DFT results

Compound, Space group, Theory, Remark, Result
NaCl-type GaAs, -, r2SCAN+D3(BJ), doubtful, electronic density of states near the Fermi level (within about 0.4 eV) 0.455 states/eV per atom
monoclinic Y2Sc2AlN5, #8, PBE, -, unit-cell edge length a 10.76 Å; unit-cell parameter b 3.237 Å; unit cell dimension c 8.046 Å; lattice angle β of the conventional cell 117.4 degrees